Simulation summary

When LaYZn2As2O2 (space group P4mm) (at 600 K) is calculated with DFT-r2SCAN, the phonon frequency below which 50% of the heat is carried is 63 cm-1 and the phonon frequency below which 90% of the heat is carried is 380 cm-1.